Calculated properties

When a Si atom (bonded to 1 O at 1.62 Å and 3 Si at 2.33 to 2.35 Å; bonded to the added O; 2.8 Å into the Si from the Si/SiO2 interface at the channel's upper face) at interstitial O (charge 0; 3.5 Å into the Si from the Si/SiO2 interface at the channel's upper face) in a stack of HfO2/SiO2/Si(001) is calculated with HSE06 ΔSCF (remark: atoms' shifts narrowly missed their lab check; one small model of the interface; the frozen core made Si's shifts 12% too large in test molecules), the Si 2p CLS vs. the average BE inside defect-free Si is 0.79 eV.

We ran r²SCAN+rVV10 on a top Al atom (originally bonded to 3 N and 3 F) carrying 3 OCH3 (the surface has 3 F fewer) on AlN(0001) with three F for every four top Al atoms (1.33 nm² slab cell) (remark: a state may be metastable; the polar slab has an unscreened field) and found that its q_Bader(Al) is 2.55 e, its overall QTAIM (Bader) charge of the ligands is -2.58 e, its outward movement of the Al atom is 0.07 angstrom, its shortest aluminum–surface bond length is 1.97 angstrom and its number of surface bonds retained by the Al atom is 3.

We ran r²SCAN on an O atom (bonded to 1 Ga and 3 Zn; 3.26 Å from the defect) at interstitial H (charge -1; as a hydroxyl; nearest metals Ga at 2.6 Å, In at 2.7 Å, In at 2.7 Å, Zn at 2.8 Å and Zn at 2.8 Å) in amorphous indium gallium zinc oxide with an atomic ratio of In:Ga:Zn = 3:1:2 (remark: not checked against measurements; a learned potential made the glass; metals trap two of the electrons, and in HSE06 such forms are almost never as stable as charge +1; includes a lasting rearrangement of the glass; without the cell's charged background, about 0.2 eV higher per unit of positive charge; with the core hole its sign may differ) and found that its initial-state O 1s core-level binding energy shift relative to the O average in the defect-free film is -0.34 eV and its O 1s BE shift (initial state only, same atom, defective minus pristine) is -0.07 eV.

We ran DD-PBE0 + transition-state theory with r²SCAN prefactors on interstitial H in amorphous In-Hf-Zn oxide (In:Hf:Zn = 3:1:2) (mean over sites) (remark: a learned potential made the glass; not checked against measurements; in r2SCAN it would probably ionise first at some sites) and found that its order of magnitude (log10) of the per-second rate of the lowest-barrier H hop among the metals at 100 °C, charge state -1 is 0.4, its order of magnitude (log10) of the per-second rate of the lowest-barrier H hop among the metals at 250 °C, charge state -1 is 4.0 and its order of magnitude (log10) of the per-second rate of the lowest-barrier H hop among the metals at 400 °C, charge state -1 is 6.0.

When B on Si's site next to interstitial Cu in α-quartz SiO2 (space group P3221) (net spin 0 μB at charge 0 and 1 μB at charge -1) is calculated with r²SCAN (remark: one charge is never the lowest (negative U); from an extrapolated curve; such values missed their lab check), the ΔE_rel at q = -1, initial geometry q = 0 is 2.62 eV and the Huang–Rhys factor for lattice relaxation after the charge-state change 0 → -1, evaluated in charge state -1 is 80.

We ran B3LYP-D4/C-PCM on the intermediate in the aqueous cleavage of the Ge-O bond of Ge(GeH3)(OH)2-OGeH3 (a cluster model of germanium's native oxide) by HCl (3 further explicit waters, etchant at 1 mol/L, its parts already together, associative path; at this point: adduct) and found that its internuclear distance of the scissile Ge–O bond to the leaving group is 1.995 angstrom, its new Ge–Cl bond length is 2.494 angstrom and its angle between the newly bound group and the leaving group at the reaction center is 173 deg.

When an ordered monolayer of the carboxylic acid C19H38O2 (R-COOH → RCOO* + H*, R = octadecyl, H* on a surface anion) on bare β-Ga2O3(010) (4.37 molecules per nm², 3 per cell) is calculated with rev-vdW-DF2 (remark: this kind of calculation missed its lab check; such changes were mostly too negative), the work function change upon coating (vacuum level shift, no band bending) is -1.09 eV.

When an In atom (with a share of the trapped electrons; neighbours O at 2.16, 2.18, 2.23 and 2.39 Å; nearest metal Zn at 2.67 Å; 2.56 Å from the defect) at an O vacancy holding one H (charge -1; as H on metal; the missing O was bonded to 3 In; nearest metals In at 2.1 Å, In at 2.6 Å, In at 2.6 Å, Ga at 2.6 Å and Ga at 3.1 Å) in amorphous indium gallium zinc oxide with an atomic ratio of In:Ga:Zn = 2:1:3 is calculated with r²SCAN ΔSCF (remark: not checked against measurements; a learned potential made the glass; the structure isn't a minimum in HSE06; it may ionize in a larger cell; metals trap two of the electrons, and in HSE06 such forms are almost never as stable as charge +1; without the cell's charged background, about 0.2 eV higher per unit of positive charge), the indium 3d core-level binding energy minus its mean value in the film without defects is -0.92 eV.

We ran HSE06-D3(BJ)//r²SCAN+rVV10 on the reaction Ba(NMe2)* + F* + Ga(NMe2)3(g) → Ba(NMe2)2* + GaF(NMe2)2(g) at a top Ba atom (originally bonded to 7 F) on (111)-oriented BaF2 surface (1.48 nm² slab cell) (remark: not checked against measurements) and found that its reaction energy of the ligand uptake step is 1.38 eV.

We ran DD-RSH-CAM on a vanadium-on-zinc substitution in ZnTe (remark: spin-orbit coupling matters here, and is left out; less sure for a partly filled d or f shell; a charge may not be stable; this method missed its lab check) and found that its (0/-1) acceptor level above the valence band is 2.77 eV and its (0/-1) acceptor level below the conduction band is 0.04 eV.

We ran PBE0-D3(BJ)//ωB97X-D3(BJ) on the bimolecular gas-phase abstraction step H + RuH2(PF3)4 → RuH(PF3)4 + H2 (remark: the same calculation in ωB97M-V missed its lab check on transition metals' reaction enthalpies) and found that its enthalpy of reaction at 298 K is -108.7 kJ/mol.

When gaseous RhCl3(CO) is calculated with ωB97M-V//ωB97X-D3(BJ), the S–T gap (E_triplet − E_singlet) is 27.6 kJ/mol.

We ran rev-vdW-DF2 on r²SCAN+rVV10 geometries on the reaction Ge-O + NH3 → Ge-NH2 + H-O of one molecule with one Ge-O bond in amorphous GeO2 (lowest found in a search over such bonds) (remark: barely checked against measurements; a learned potential made the glass; probably about 0.2 eV too low, to judge by coupled cluster on molecules; not counting bonds whose product is barely a minimum) and found that its TS energy (relative to the isolated molecule and bare glass) is -0.13 eV.

When a gallium-on-molybdenum substitution (Ga_Mo) in orthorhombic Mo2C (space group Pbcn) is calculated with RPBE on r²SCAN geometries (remark: not checked against measurements), the solution energy of Ga relative to bulk Ga and bulk Mo is 1.80 eV.

When the band of the Hf-O stretch of O bonded to Hf and three La (mixed with the La-O stretch of O bonded to Hf and three La; Hf-O stretch of O bonded to Hf and two La; one mode per cell) at the reacting site after the step HfCl4 → HfCl3* + Cl* on clean hexagonal La2O3(0001) (1.2 nm² per periodic cell) is calculated with PBEsol (remark: other bonds also changed, which the equation doesn't show; the product may have lower forms), the average interatomic distance in the bonds that stretch is 2.000 angstrom.

When an O atom (bonded to 4 In; 3.63 Å from the defect) at an O vacancy (charge +2; the missing O was bonded to 3 In; nearest metals In at 2.0 Å, In at 2.1 Å, In at 2.2 Å, In at 3.4 Å and In at 3.6 Å) in amorphous In2O3 is calculated with r²SCAN (remark: not checked against measurements; a learned potential made the glass; without the cell's charged background, about 0.2 eV higher per unit of positive charge; with the core hole its sign may differ), the initial-state O 1s core-level binding energy shift relative to the O average in the defect-free film is -0.20 eV and the O 1s BE shift (initial state only, same atom, defective minus pristine) is -0.04 eV.

We ran HSE06 on Rh on Si's site in 3C-SiC (space group F-43m) (net spin 0 μB at charge +1 and 1 μB at charge 0) (remark: such energies were too low in their lab check) and found that its vertical luminescence energy for conduction-band electron capture, initial defect charge +1 is 0.23 eV, its Franck-Condon photoionization energy for electron release from charge 0 is 0.85 eV, its vertical emission energy for recombination of a valence band hole with the defect in charge state 0 is 1.37 eV and its E_abs for hole photoemission to the valence band from q = +1 (vertical) is 1.99 eV.

When the reaction MoHCp2* → MoH(Cp)* + (Cp)* on Mo(111) is calculated with harmonic transition-state theory on optB88-vdW//rev-vdW-DF2 (remark: the same calculation in rev-vdW-DF2 missed its lab check on barriers), the log10(k_rev/s⁻¹) at 300 °C, per site at unit coverages is 4.3.

When H/RuAl(100) (adatom, Al-terminated surface, preadsorbed O at 22.3 nm⁻²) (slab cell with a surface area of 1.07 nm²) is calculated with RPBE//rev-vdW-DF2 (remark: the same calculation in rev-vdW-DF2 missed its lab check on clean surfaces; the surface itself rearranges; may include a further rebuilding of the surface; the clean surface was searched harder than the layer), the E_ads − E_ads(clean surface), positive if weaker is 0.35 eV.

When the reaction Ir(acac)(CO)* → Ir(CO)* + acac* on Si-terminated IrSi(011) (axes b < a < c) (acac: acetylacetonate) is calculated with harmonic transition-state theory on optB88-vdW//rev-vdW-DF2 (remark: the same calculation in rev-vdW-DF2 missed its lab check on barriers; DFT didn't follow the whole path), the log10 of the forward rate constant in s⁻¹ at 200 °C is 11.1, the log10 of the forward rate constant in s⁻¹ at 300 °C is 11.4, the log10 of the forward rate constant in s⁻¹ at 400 °C is 11.7 and the log10(k_rev/s⁻¹) at 300 °C, per site at unit coverages is 13.1.

We ran r²SCAN ΔSCF on r²SCAN+rVV10 geometries on a C atom (bonded to H, 2 C and Ru; C-C 1.43 to 1.44 Å, C-Ru 2.17 Å; one of 3 alike) of intact adsorbed Ru(EtCp)2 on uncovered (111) face of palladium (at a coverage of 0.95/nm²) (remark: not checked against measurements; partly dissociated, with a bond stretched by over 18%) and found that its core-level C 1s binding-energy shift (relative to C bonded to H, 2 C and Ru in gaseous Ru(EtCp)2, a mean over 3 such atoms, after adding the adsorbate-free surface's work function) is -0.02 eV, its initial-state part of the C 1s shift (relative to C bonded to H, 2 C and Ru in gaseous Ru(EtCp)2, a mean over 3 such atoms, after adding the adsorbate-free surface's work function) is 2.15 eV and its final-state (screening) part of the C 1s shift (relative to C bonded to H, 2 C and Ru in gaseous Ru(EtCp)2, a mean over 3 such atoms, after adding the adsorbate-free surface's work function) is -2.17 eV.

We ran r²SCAN+rVV10 on rescaled rev-vdW-DF2 geometries on a single Mg_Si substitutional defect in the first atomic layer of C54-TiSi2(131) with mixed Si/Ti termination (a < b < c setting, Mg relaxes off-site) (remark: the same calculation in rev-vdW-DF2 missed its lab check on pure metals) and found that its E_f(Mg_Si) with respect to solid Mg and Si is 0.71 eV and its E_seg (vs. equivalent site 4.6 Å deep, negative when this site is preferred) is -0.88 eV.

When the gas-phase proton-transfer reaction InCl3 + PH3 → In(PH2)Cl2 + HCl is calculated with r²SCAN-D4//ωB97X-D3(BJ) (remark: the same calculation in ωB97M-V missed its lab check on activation energies; the saddle lies below the separated products), the enthalpy of activation at 298 K (singlet pathway, from separated reactants) is 33.6 kJ/mol.

When an O atom (bonded to 2 In and 2 Zn; 3.54 Å from the defect) at an O vacancy holding one H (charge -1; as H on metal; the missing O was bonded to 2 In and 1 Ga; nearest metals Ga at 1.6 Å, In at 1.7 Å, In at 2.4 Å, Zn at 3.3 Å and Zn at 3.7 Å) in amorphous indium gallium zinc oxide with an atomic ratio of In:Ga:Zn = 5:1:6 is calculated with r²SCAN (remark: such values missed their lab check; a learned potential made the glass; it may ionize in a larger cell; metals trap two of the electrons, and in HSE06 such forms are almost never as stable as charge +1), the ¹⁷O quadrupole coupling C_Q (eQV_zz/h) is 2.73 MHz and the quadrupolar asymmetry parameter η_Q is 0.36.